crystal & space group & method & remark & result \\
\hline
ordered NaBeAs0.5P0.5 & Imma & r2SCAN+D3(BJ)-ATM & - & harmonic mean of the directional hole effective masses 0.348 m₀; highest phonon frequency at q = 0 for the cell used in the calculation 583.7 cm-1; enthalpy of mixing ΔH_mix from the P4/nmm end members NaBeP and NaBeAs 1.106 meV atom⁻¹ \\
SnHfSi2O7 & C2 & r2SCAN+D3(BJ)-ATM & doubtful & harmonic mean of the directional hole effective masses 1.906 m₀ \\
Ga6AlSb7 & R3m & DFT (LDA) & doubtful: the gap is so narrow that the bands may be inverted & harmonic mean of the directional hole effective masses 0.041 m₀ \\
Ti2Sn3C5 & P3m1 & GLLB-SC & - & harmonic mean of the directional hole effective masses 0.405 m₀ \\
Sc3AsS2Se4 & Cm & r2SCAN+D3(BJ) & - & harmonic mean of the directional hole effective masses 0.763 m₀ \\
ZnTeO4 & P2/c & DFT-r2SCAN & doubtful & harmonic mean of the directional hole effective masses 1.704 m₀ \\
RbCsMgCl4 & I4mm & DFT-PBEsol & doubtful & harmonic mean of the directional hole effective masses 2.634 m₀ \\
PbHgSTe & Cm & DFT-PBEsol & doubtful: the gap is so narrow that the bands may be inverted & harmonic mean of the directional hole effective masses 0.553 m₀ \\